r2SCAN gives Fe2Pt3Ni4 [C2/m, No. 12] a density of 13.60 g/cm³, an average nearest-neighbor distance of 2.558 angstrom, an a-axis lattice constant of 11.25 angstrom, a unit-cell edge length b of 3.654 angstrom, a cell parameter along the c axis of 5.854 angstrom and a conventional unit cell angle β of 109.1 degrees.